| crystal | space group | case | theory | remark | result |
|---|---|---|---|---|---|
| Ba2N2Br | C2/c | - | r²SCAN+SOC | - | average DOS within approximately ±0.2 eV of the Fermi level 0.453 states/eV per atom |
| Pb3SnS3Se | R3m, #160 | - | HSE06 | - | calculated direct band gap 0.543 eV |
| VW2C2Si | Amm2, #38 | - | PBEsol | - | polycrystalline longitudinal sound velocity 6.182 km/s; polycrystalline transverse sound velocity 3.224 km/s; Debye characteristic temperature from elastic data 473.6 K |
| Pd2Ba2SiGe5 | Amm2, #38 | sheared by +3.6% between the [010] and [100] axes | SevenNet-0 (machine-learned potential) | - | softest optical mode frequency at q = 0 (negative if unstable) 42.20 cm-1 |
| In4N2PAs | I-4, #82 | - | PBEsol | - | cell volume per atom 20.3 A^3/atom |
| Mg6SiO8 | Fm-3m | - | PBEsol | - | direction-averaged hole mass mh (harmonic mean) 2.454 m0; arithmetic mean of the Voigt and Reuss shear moduli 112.1 GPa; E_VRH 269.1 GPa; c11 275.7 GPa; c12 86.58 GPa |
| SrAs3 | C2/m | on the lattice of SrP3 | HSE06 | - | calculated energy band gap 0.43 eV |
| SnAuPd4 | C2/m, #12 | [001] axis strained uniaxially by +1.5% | HSE06 | - | calculated energy band gap 0.00 eV |
| CdIrSr2 | Cm, #8 | - | r2SCAN | without LO-TO splitting | ω_max(Γ) 179 cm-1 |
| SnMg3S4 | P4/mmm, #123 | - | HSE06 | without LO-TO splitting | ω_max(Γ) 318 cm-1 |
| InLiTe2 | P-3m1, #164 | [11-20] axis strained uniaxially by +1.5% | PBEsol | - | strain energy per atom 0.879 meV/atom; axial stress under uniaxial loading (tensile positive) 0.697 GPa |
| γ-Ge3N4 | Fd-3m, #227 | [111] axis strained uniaxially by -1.5% | MN15 | - | calculated direct band gap 5.177 eV |
| Mg2SrPAs | P3m1, #156 | using the CaMg2PAs cell parameters | vdW-DF3-opt1 | - | calculated energy band gap 1.15 eV |
| AuK2Br2Cl2 | Cmmm, #65 | under biaxial strain of -1% in the (001) plane | r2SCAN | without LO-TO splitting | ω_max(Γ) 266 cm-1 |
| Be4Br6ICl | P1, #1 | - | MGGAC | doubtful | direction-averaged hole mass mh (harmonic mean) 5.313 m0 |
| In4GeBi2S | I-42m, #121 | - | SevenNet-l3i5 (machine-learned potential) | - | cell volume per atom 34.6 A^3/atom |